Computed values

## MoWSe3Te (Pmc21), 2D sheet, 2-layer
optB88-vdW results
remark: doubtful
ionization energy: 5.41 eV

## beta-silicon carbide, In atom occupying a Si lattice site (In(Si)), 1/16 substitution
LDA results
remark: doubtful
net spin moment of the cell: 0.000 μB
largest spin moment on one atom: 0.000 μB

## AuCuIn8 (C222), (010) surface, 17.9 Å film
PET-OMat-S (machine-learned potential) results
surface energy: 0.31 J/m2

## Al2GaScO6 (R3), neutral Al self-interstitial (Al(i)), vs. pure elements, 40 atoms/cell
SevenNet-l3i5 (machine-learned potential) results
defect formation energy: 3.47 eV